[DFT (PBEsol)] In2GaAlN4 in Cm: ρ = 6.102 g cm⁻³, average nearest-neighbor distance = 1.975 Å, a-axis length = 11.01 Å, cell parameter along the b axis = 3.311 Å, cell length c = 5.798 Å, angle between the a and c axes of the conventional cell = 99.94 degrees
[DFT (PBEsol)] HTaO3 in R-3: ρ = 6.745 g cm⁻³, average nearest-neighbor distance = 1.620 Å, a-axis length = 4.931 Å, cell length c = 16.13 Å, average distance from the H site to its 6 nearest neighbors = 2.026 Å
[DFT (PBE)] TaMoCo6 in P4/mmm: ρ = 11.08 g cm⁻³, average nearest-neighbor distance = 2.531 Å, a-axis length = 3.615 Å, cell length c = 7.234 Å, average distance from the Mo site to its 12 nearest neighbors = 2.533 Å
[DFT (PBEsol)] Pd2Ge in P6_3/mmc: ρ = 10.79 g cm⁻³, average nearest-neighbor distance = 2.571 Å, a-axis length = 4.264 Å, cell length c = 5.578 Å, mean distance between the Pd site and its first-shell neighbors = 2.779 Å; vs expt.: Pd2Ge (Fe2P type, P-62m): density 10.69 g/cm³ (X-ray density)